Simulation summary

LAK predicts that Ca3PdGa3Ge2 (P-62m) has a DOS within ~0.2 eV of E_F of 0.294 states/eV per atom.
LDA gives BaInP (P6_3/mmc) an E_form of -0.62 eV per atom.
SOGGA gives HfFeRhIn (P-42m) (remark: doubtful: it includes the strain energy of another functional's geometry) an E_form of -0.47 eV per atom.
PBEsol+DMFT gives NbW2AgAl5 (C2) a largest long-lived d-shell local moment in the paramagnetic state of 0.143 μB, a largest unscreened (instantaneous) d-shell local moment of 1.744 μB and a quasiparticle mass renormalization of 1.037.
HSE06 predicts that KLaTe4 (P4/nbm) has a calculated E_g^dir of 1.657 eV.
r2SCAN gives Co2NiPd2Al5 (P-1) a V/N of 12.6 A^3/atom.
HISS gives Fe8Co4SnGe3 (P-43m) (remark: doubtful) a V/N of 13.2 A^3/atom.
LDA gives Hf2Ti2BiSb (I4mm) an E_form of -0.40 eV per atom.
r2SCAN predicts that ScGaAl2O6 (P-3m1) (-3% uniaxial strain along [0001]) has a total energy per atom referenced to zero strain of 8.423 meV per atom and a tension-positive uniaxial stress of -8.698 GPa.
PET-OMAD-S (machine-learned potential) gives Ga2Al5As4Bi3 (R3m) (on the lattice of Ga2Al5P4Bi3) a bulk modulus B_0 of 71 GPa.
HISS predicts that SrAg5 (F-43m) has an isotropic Poisson ratio (VRH) of 0.390, a polycrystalline longitudinal sound velocity of 3.114 km s⁻¹, a shear sound speed (polycrystalline) of 1.322 km s⁻¹ and a θ_D from elastic constants of 159.7 K.
CHGNet 0.3.0 (machine-learned potential) predicts that PtSeO4 (Cmcm) (remark: without LO-TO splitting) has a highest optical phonon frequency at Γ of 678 cm-1.
LMBJ predicts that CsRbCaFeH6 (P3m1) has a CBM effective mass of 0.77 m_0.
SG4 gives PtSn2Nb2S10 (P-3m1) a DOS within ~0.4 eV of E_F of 0.266 states/eV per atom.
PBEsol predicts that Ca2HfSc3Ir4 (C222) has an E_form of -0.66 eV per atom.
PBEsol predicts that Nb4Ga3 (I4/mmm) has a DOS within ~0.2 eV of E_F of 0.838 states/eV per atom.